According to LAK on r2SCAN geometries, an O atom (bonded to 3 In; to 4 In without the defect; 3.80 Å from the defect) at an O vacancy (charge +2; the missing O was bonded to 3 In; nearest metals In at 2.3 Å, In at 2.3 Å, In at 2.5 Å, In at 3.1 Å and In at 3.2 Å) in non-crystalline In–Ga–Zn oxide with [In]:[Ga]:[Zn] = 10:1:1 (remark: such values missed their lab check; a learned potential made the glass; the sign means little, as η is near 1) has a nuclear quadrupole coupling constant C_Q of ¹⁷O of -3.89 MHz.